Computed values

formula & space group & method & minimum optical phonon frequency ω$_{min}$ at the Γ point (imaginary modes negative) [cm⁻¹] \\
\hline
Ti$_2$CO$_2$ & #119 & GGA-PBE & 157.3 \\